{"compound": "MoSTe", "system": "sheet, +1% uniaxial strain along a shortest lattice vector", "method": "PBE", "strain energy [meV/atom]": 0.911, "uniaxial membrane stress (negative in compression) [N/m]": 0.949}
{"compound": "Re1 S1 Se1", "space_group": "R3m", "method": "optB88-vdW", "density of electronic states g(E) within roughly 0.2 eV on either side of the Fermi level [states/eV per atom]": 0.926, "mean Fermi speed [10⁵ m/s]": 2.579, "arithmetic mean of the Voigt and Reuss shear moduli [GPa]": 20.13, "Hill-averaged Young's modulus [GPa]": 52.14, "elastic constant C11 [GPa]": 88.66, "elastic constant C12 [GPa]": 12.49}
{"compound": "S1 Sb2 Te2", "system": "2D sheet, +2.4% in-plane biaxial strain", "method": "PW91", "VBM depth below vacuum [eV]": 5.39}
{"compound": "ordered BaZr0.5Ti0.5O3", "space_group": "P4mm", "system": "under biaxial strain of +3% in the (110) plane, other dimensions fixed", "method": "PBE", "⟨d_NN⟩ [angstrom]": 2.196, "shortest Zr–neighbor distance in the first coordination shell [angstrom]": 2.028, "maximum distance from Zr to its first-shell neighbors [angstrom]": 2.419}
{"compound": "As1 Mg10 Zn1", "space_group": "Amm2", "method": "PBEsol", "density of electronic states g(E) within roughly 0.4 eV on either side of the Fermi level [states/eV per atom]": 0.393}
{"compound": "Ca1 Hf1 O6 Sn1 Sr1", "space_group": "F-43m", "method": "PBEsol", "CBM effective mass [m_e]": 0.35}
{"compound": "O6 Sn1 Sr2 Ti1", "space_group": "P4/mmm", "method": "PBE+U", "remark": "doubtful", "hole conductivity effective mass (directional harmonic mean) [m_e]": 1.153}
{"compound": "Hf1 N5 Nb2 Ta2", "space_group": "I4mm", "system": "+0.75% equibiaxial strain in (001)", "method": "PBEsol", "V/N [Å^3/atom]": 10.8}
{"compound": "LiAgNb2O6", "space_group": "R3", "system": "+2.4% biaxial strain in the (0001) plane", "method": "PBE", "remark": "doubtful", "CBM effective mass [m_e]": 2.05}
{"compound": "Co17 Sm1 Y1", "space_group": "R3m", "method": "PBE", "a [angstrom]": 8.316, "cell length c [angstrom]": 12.10}
{"compound": "C2 Si1 Ta1", "space_group": "Pm", "method": "PET-OMat-S (machine-learned potential)", "V/N [Å^3/atom]": 12.4}
{"compound": "Cr1 Cs1 P2 Se7", "space_group": "C2", "method": "PBE", "shortest Cr–neighbor distance in the first coordination shell [angstrom]": 2.538, "maximum distance from Cr to its first-shell neighbors [angstrom]": 2.561}
{"compound": "ordered Ta0.5Nb0.5C", "space_group": "Pmm2", "method": "PET-OMAD-S (machine-learned potential)", "V/N [Å^3/atom]": 11.3}
{"compound": "Sr2RuO2S2", "space_group": "I4/mmm", "method": "PBE", "V/N [Å^3/atom]": 17.9}
{"compound": "As5 Ga4 In2 Sb1", "space_group": "P3m1", "system": "-1% [11-20] uniaxial strain", "method": "SCAN", "calculated energy gap [eV]": 0.00}
{"compound": "Ag1 Al2 Cu1", "space_group": "P4mm", "method": "LDA", "density of electronic states g(E) within roughly 0.2 eV on either side of the Fermi level [states/eV per atom]": 0.353}
{"compound": "Al2 Ni1 Rh1", "space_group": "P4/mmm", "system": "-2.4% equibiaxial strain in (001)", "method": "PET-OMat-S (machine-learned potential)", "V/N [Å^3/atom]": 12.7}
{"compound": "ordered Al0.25In0.75As", "space_group": "Cm", "method": "r²SCAN", "mean distance d_avg of the 4 nearest atoms from the As site [angstrom]": 2.598}
{"compound": "yttrium metaborate (YB3O6)", "space_group": "Ibam", "method": "PBEsol", "hole conductivity effective mass (directional harmonic mean) [m_e]": 2.319}
{"compound": "fluorite-type silicon dioxide", "space_group": "Fm-3m", "method": "PBE", "formation energy per atom [eV per atom]": -1.47, "measured": "SiO2 (α-quartz, P3121): formation enthalpy = -911 kJ/mol (298 K)"}
{"compound": "Co1 Cs4 F12 Fe3", "space_group": "R-3m", "method": "PBE+U", "V/N [Å^3/atom]": 17.2}
{"compound": "Mg3Y2As4", "space_group": "P-43m", "system": "+1.5% biaxial strain in the (001) plane", "method": "HSE06@PBE", "calculated minimum direct band gap [eV]": 2.322}
{"compound": "Hf3TiS8", "space_group": "P-4m2", "method": "PBE", "theoretical density [g/cc]": 5.830, "⟨d_NN⟩ [angstrom]": 2.503, "a [angstrom]": 4.339, "cell length c [angstrom]": 12.70, "mean distance d_avg of the 4 nearest atoms from the Ti site [angstrom]": 2.466}
{"compound": "Nb1 S4 Sc1", "space_group": "I-4", "method": "MACE-MPA-0 (machine-learned potential)", "V/N [Å^3/atom]": 29.5}